With r2SCAN+rVV10, we obtain for orthorhombic Hf₂O₃Te [#54] an area-normalized exfoliation energy of 23.4 meV/Å².
With r2SCAN+rVV10, we obtain for K8H3O [R-3m] an area-normalized exfoliation energy of 31.7 meV/Å².
With r2SCAN+U+rVV10, we obtain for orthorhombic CoHPO₃·H₂O [#31] an area-normalized exfoliation energy of 13.5 meV/Å².
With r2SCAN+rVV10, we obtain for tetragonal Bi₃₁GdO₁₆Se₃₂ [#99] an area-normalized exfoliation energy of 34.0 meV/Å².
With r2SCAN+U+rVV10, we obtain for monoclinic CuS₄O₁₃ [#14] an area-normalized exfoliation energy of 11.2 meV/Å².
Calculations on rhombohedral GaMgS₂Cl [#160] with r2SCAN+rVV10 yield an area-normalized exfoliation energy of 16.0 meV/Å².
With r2SCAN+rVV10, we obtain for monoclinic CCPS [#14] an area-normalized exfoliation energy of 18.4 meV/Å² and an exfoliation energy excluding the vdW contribution of 4 meV/Å².
With r2SCAN+D3, we obtain for HfTe [P4/nmm] an area-normalized exfoliation energy of 36.8 meV/Å² and an exfoliation energy excluding the vdW contribution of 9.6 meV/Å².
With r2SCAN+rVV10, we obtain for tetragonal Mo₇Ta₈S [#99] an area-normalized exfoliation energy of 43.2 meV/Å² and an exfoliation energy excluding the vdW contribution of 11.1 meV/Å².
With r2SCAN+D4, we obtain for BiSbSe2S [P-6m2] (orbitals: Bi S Sb Se) an area-normalized exfoliation energy of 15.7 meV/Å², a monolayer VBM Bi(s) fraction of 5 %, a Bi p-orbital character of the VBM in the freestanding monolayer of 0.00 %, a monolayer VBM S(s) fraction of 0.00 %, a S p-orbital character of the VBM in the freestanding monolayer of 25 % and a monolayer VBM Sb(s) fraction of 12 %.
With r2SCAN+rVV10, we obtain for orthorhombic AcTe₃ [#63] an area-normalized exfoliation energy of 21.2 meV/Å².
With r2SCAN+rVV10, we obtain for moncheite (platinum ditelluride) an area-normalized exfoliation energy of 26.5 meV/Å².
Calculations on Cs2La2S3 [R-3m] with rev-vdW-DF2 yield an area-normalized exfoliation energy of 18.1 meV/Å².
With r2SCAN+D4, we obtain for tetragonal Ta₇S [#129] an area-normalized exfoliation energy of 31.4 meV/Å² and an exfoliation energy excluding the vdW contribution of 12.2 meV/Å².
With r2SCAN+rVV10, we obtain for trigonal TaHf₂Se₆ [#162] an area-normalized exfoliation energy of 21.3 meV/Å².
With r2SCAN+D4, we obtain for monoclinic NbTi₂Cl₃ [#12] an area-normalized exfoliation energy of 12.9 meV/Å² and an exfoliation energy excluding the vdW contribution of 3.1 meV/Å².
Calculations on hexagonal Ta₉S₁₆ [#186] with r2SCAN+rVV10 yield an area-normalized exfoliation energy of 27.5 meV/Å² and an exfoliation energy excluding the vdW contribution of 6.4 meV/Å².
With r2SCAN+U+rVV10, we obtain for trigonal Cr₂MnO₈ [#147] an area-normalized exfoliation energy of 18.5 meV/Å².
With r2SCAN+D4, we obtain for rhombohedral TaSc₂S₆ [#148] an area-normalized exfoliation energy of 21.5 meV/Å² and an exfoliation energy excluding the vdW contribution of 9.6 meV/Å².
With r2SCAN+rVV10, we obtain for trigonal Ba₃SbTe [#156] an area-normalized exfoliation energy of 30.8 meV/Å² and an exfoliation energy excluding the vdW contribution of 26.0 meV/Å².
Calculations on ZnNiP2S6 [C2] with r2SCAN+rVV10 yield an area-normalized exfoliation energy of 17.6 meV/Å².
Calculations on PaTe3 [P21/m] with r2SCAN+rVV10 yield an area-normalized exfoliation energy of 22.1 meV/Å².
With r2SCAN+rVV10, we obtain for Na2LiCN2 [P4/nmm] an area-normalized exfoliation energy of 32.9 meV/Å² and an exfoliation energy excluding the vdW contribution of 28.3 meV/Å².
With r2SCAN+rVV10, we obtain for monoclinic Nb₅S₆F₆ [#15] an area-normalized exfoliation energy of 15.5 meV/Å².
With r2SCAN+rVV10, we obtain for trigonal gadolinium diiodide [#164] an area-normalized exfoliation energy of 13.6 meV/Å².
Calculations on trigonal In₂Zn₂Se₅ [#156] with r2SCAN+U+rVV10 yield an area-normalized exfoliation energy of 47.1 meV/Å² and an exfoliation energy excluding the vdW contribution of 29.0 meV/Å².
Calculations on monoclinic Te₆S₃O₂₀ [#6] with r2SCAN+D4 yield an area-normalized exfoliation energy of 39.2 meV/Å² and an exfoliation energy excluding the vdW contribution of 26.9 meV/Å².
With r2SCAN+rVV10, we obtain for Cs12O3Te2 [R-3m] an area-normalized exfoliation energy of 11.9 meV/Å².
With r2SCAN+rVV10, we obtain for monoclinic Ta₂Co₃Te₁₀ [#12] an area-normalized exfoliation energy of 24.1 meV/Å².
With r2SCAN+rVV10, we obtain for rhombohedral GaNiS₂Cl [#160] an area-normalized exfoliation energy of 21.1 meV/Å².
With r2SCAN+rVV10, we obtain for rhombohedral Sn₃Sb₂Te₃ [#160] an area-normalized exfoliation energy of 38.0 meV/Å² and an exfoliation energy excluding the vdW contribution of 20.9 meV/Å².
Calculations on monoclinic Tl₂Ge₅S₆ [#4] with vdW-DF3-opt2 yield an area-normalized exfoliation energy of 19.6 meV/Å².